DFT results

compound, space group, system, theory, remark, result
WCo₂, "P-3m1, trigonal", -, GGA-PBEsol, -, density of states within about 0.2 eV of the Fermi level 1.357 states/eV per atom; mean Fermi velocity 2.762 10⁵ m/s; spin polarisation near the Fermi level -40.43 %; largest spin moment on one atom 1.209 μB
SnReSe₄, "P3m1, trigonal", -, LDA, -, density of states within about 0.2 eV of the Fermi level 0.575 states/eV per atom; spin polarisation near the Fermi level 32.79 %; largest spin moment on one atom 0.645 μB
Ag₄VO₄, "I-4, tetragonal", -, GGA-PBE, doubtful, density of states within about 0.2 eV of the Fermi level 0.196 states/eV per atom
Ti₄C₃N, "Pm-3m, cubic", lattice fixed to that of Hf₄C₃N, LDA, -, density of states within about 0.2 eV of the Fermi level 0.292 states/eV per atom
MnRhCd₂, "Fm-3m, cubic", P = 3 GPa, LDA (VWN), -, density of states within about 0.2 eV of the Fermi level 0.618 states/eV per atom; mean Fermi velocity 4.421 10⁵ m/s; spin polarisation near the Fermi level -31.10 %; largest spin moment on one atom 3.616 μB
Ba₂HfNbO₆, "P4/mmm, tetragonal", sheared by +6.75% between the [001] and [110] axes, GGA-PBE, -, density of states within about 0.2 eV of the Fermi level 0.222 states/eV per atom
MnNbAs2, P-3m1, +1% biaxial strain in the (0001) plane, GGA-PBEsol, -, "density of states within about 0.2 eV of the Fermi level 0.651 states/eV per atom; mean Fermi velocity 2.998 10⁵ m/s; spin polarisation near the Fermi level -22.71 %; largest spin moment on one atom 2.238 μB; energy relative to the unstrained cell 1.269 meV/atom; mean in-plane stress, positive in tension 1.180 GPa"
TaTi₂Ni₂Si₃, "Pm, monoclinic", lattice fixed to that of HfTi₂Ni₂Si₃, GGA-PBEsol, -, density of states within about 0.2 eV of the Fermi level 0.926 states/eV per atom